DFT results

| Crystal | System | Theory | Remark | Shortest cell edge in the pseudocubic setting [Å] | Median of the three pseudocubic lattice parameters [Å] | Longest pseudocubic lattice parameter [Å] |
|---|---|---|---|---|---|---|
| antipolar orthorhombic (Pbca) HfO2 with La on 12.5% of the cation sites and compensating vacancies on 3.12% of the O sites, with the dopants clustered on neighbouring sites | no applied stress or strain, modeled with a Hf$_{28}$La$_{4}$O$_{62}$ cell | DFT-r2SCAN | not checked against measurements | 5.080 | 5.168 | 5.278 |
| non-polar orthorhombic (Pbcn) HfO$_{2}$ with uncompensated vacancies on 1.56% of the O sites | clamping: polar-phase (001) plane at 0% biaxial strain, orientation: lowest in energy for this phase, cell: Hf$_{32}$O$_{63}$ | DFT-PBEsol | not checked against measurements | 5.017 | 5.227 | 5.606 |
| polar orthorhombic (Pca21) Hf0.5Zr0.5O2 with Sr on 3.12% of the cation sites and compensating vacancies on 1.56% of the O sites | clamped to the polar phase's (001) plane at -1% biaxial strain, in its own lowest orientation, one quasi-random Zr16Hf15SrO63 cell | DFT-PBEsol | not checked against measurements | 4.990 | 5.115 | 5.200 |
| antipolar orthorhombic (Pbca) HfO2 with In on 6.25% of the cation sites and compensating vacancies on 1.56% of the O sites | clamped to the polar phase's (001) plane at -2% biaxial strain, in its own lowest orientation, one quasi-random Hf30In2O63 cell | DFT (LDA) | not checked against measurements | 4.888 | 5.080 | 5.191 |